| Compound | Case | Functional | Remark | Result |
|---|---|---|---|---|
| O-loss channel forming AlI⁻ in DEA to gaseous AlOI | - | PBE0-D3(BJ)//ωB97X-D3(BJ) | not checked against measurements | 0 K thermochemical limit for the reaction 3.66 eV |
| amorphous InGaZnO4 with a low mass density of 4.75 g cm⁻³ | In atom (bonded to 5 O at 2.05 to 2.37 Å), defect-free, quenched sample 2 | HSE06 on r²SCAN geometries | such values missed their lab check, which had only other elements; a learned potential made the glass | ¹¹⁵In C_Q 143 MHz |
| gaseous WBr3 | name: tungsten tribromide | B2GP-PLYP-D3(BJ)//ωB97X-D3(BJ) | not checked against measurements | IP_vert 7.97 eV; electron affinity at the fixed neutral geometry 1.55 eV; electron affinity (adiabatic) 1.95 eV; vertical detachment energy of the anion 2.55 eV |
| zinc-blende indium phosphide | antimony dopant on an indium site, charge +1, 1 unpaired electron, no free-carrier scattering, 1e20 defects/cm³, 300 K, relaxation-time approximation | r²SCAN + T-matrix and Boltzmann transport | this method missed its lab check on dopants that give free carriers; the defect's scattering is probably a little low; leaves out scattering by the defect's spin or reorientation | phonon frequency f_50 at 50% of the accumulated κph 1.7 THz; phonon mean free path Λ corresponding to a normalized cumulative thermal conductivity of 50% 160 nm |